Computed values

Compound	Space group	System	Theory	Young's modulus (at small strain) [GPa]
cubic CTa	Fm-3m, #225	tensile axis ∥ [110], all other σ_ij = 0	r2SCAN	531